Simulation summary

The reaction Sn-O-H* + SiH3(NiPr2) → Sn-O-SiH3* + HNiPr2 (next cycle's ligand exchange; following O-H* + SnCl4 → O-SnCl3* + HCl and then O-SnCl3* + H2O → O-SnCl2(OH)* + HCl and then O-SnCl2(OH)* + H2O → O-SnCl(OH)2* + HCl and then O-SnCl(OH)2* + H2O → O-Sn(OH)3* + HCl; the grafted Sn is bonded to one O and one OH of the surface) on α-cristobalite SiO2(101) with 4.9 single silanols per nm² (1.63 nm² cell) was studied in HSE06-D3(BJ)//r2SCAN+rVV10 (remark: r2SCAN+rVV10 missed its lab check on barriers; a barrierless path may exist; other bonds change too; the starting surface has a lower form), where its activation barrier for the reverse reaction, starting from the adsorbed products equals 1.32 eV and its overall energy barrier including desorption (largest rise from any state to a subsequent one) equals 0.86 eV. Within RPBE on r2SCAN geometries, Au substituted at the Ru position in non-crystalline Ru$_{46}$W$_{28}$N$_{26}$ (mean over sites) (remark: not checked against measurements; a learned potential made the glass; only 2 sites gave a value) is found to have a substitutional formation energy referenced to bulk Au and bulk Ru of 0.69 eV. the reaction RuF5* → RuF4* + F* on Ru(0001) precovered with 7.9 NH per nm² (1.02 nm² cell) was studied in r2SCAN+rVV10//rev-vdW-DF2 (remark: the same calculation in rev-vdW-DF2 missed its lab check on clean surfaces' barriers; the layer rearranges into a higher form than its reference, and a lower one may exist), where its barrier height from the adsorbed reactant to the transition state equals 0.66 eV, its apparent activation barrier, referenced to the gas-phase reactant equals -4.16 eV and its transition-state destabilization relative to the clean surface, both energies referenced to the gas (positive = less stable) equals 0.36 eV. Within HSE06, a Zr dopant on a Ga site (Zr$_{Ga}$) in ordered Ga$_{0.75}$Al$_{0.25}$P (P$\bar{4}$3m, no. 215) (an ordered alloy) (remark: less sure for a partly filled d or f shell; a charge may not be stable; this method missed its lab check) is found to have a (0/-) level relative to the valence band maximum of 2.21 eV and a (0/-) level's depth below the conduction band minimum of 0.08 eV.